Mo (molybdenum) (Im-3m, No. 229), interstitial Br (Br_i) diffusion, Br2 atmosphere at 1 bar, treated as a dilute solid solution with no compound precipitation
functional: PBEsol + harmonic transition-state theory on rescaled r²SCAN geometries and vibrations
remark: not checked against measurements; the small cell strains the interstitial, raising its energy; the small cell strains the saddle, raising its energy; rough, as the barrier is comparable to kT
common logarithm of the permeability coefficient in atoms per metre per second at 100 °C: -93.0
common logarithm of the permeability coefficient in atoms per metre per second at 400 °C: -44.0
common logarithm of the permeability coefficient in atoms per metre per second at 800 °C: -21.3